Computed values

Task: estimate the HSE06+D3(BJ) result for an S vacancy with added Cl near the interface of amorphous SiO₂ on monolayer MoS₂ (1.5 Å into the monolayer MoS2 from interface 1) (remark: one site in one model; this method missed its lab check).
Answer: 95Mo isotropic hyperfine interaction at the main spin-bearing atom, charge state -1 40.4 MHz